Simulation summary

Compound, Case, Theory, Remark, Stable charge state q for EF = EV (Si) [e], Most stable charge state for a Fermi level at the Si conduction-band edge [e]
interstitial H near the Si2N2O/Si(001) interface, "interface 1, 0.5 Å deep in Si, 1 bonded Si neighbours when charged +1, 1 when charged -1", HSE06 hybrid DFT, one site in one model; shallow levels aren't counted; includes a wider rearrangement of the stack, 1, -1